Simulation summary

formula  symmetry  functional  result
Zr<sub>2</sub>WNb<sub>2</sub>C<sub>5</sub>  R-3m, No. 166  PET-OMAD-S (machine-learned potential)  elastic stiffness coefficient c<sub>44</sub> 193.2 GPa; Hill-averaged Poisson ratio 0.254; speed of sound (longitudinal, polycrystalline) 7.317 km s⁻¹; polycrystalline transverse sound velocity 4.204 km s⁻¹; Θ<sub>D</sub> (elastic) 617.0 K
TlLiHgTe2  I-4m2  DFT (LDA)  computed lowest direct bandgap 0.898 eV